When the (010) surface of Cs2HOCl in P21/m (9.3 Å film) is calculated with HISS, the ionization potential is 6.34 eV.
When a substitutional europium impurity at the gadolinium site in M-type gadolinium tantalate (substitution level 1/4) is calculated with PBEsol+U, the total spin magnetic moment of the cell is 27 μB and the maximum local spin moment is 6.847 μB.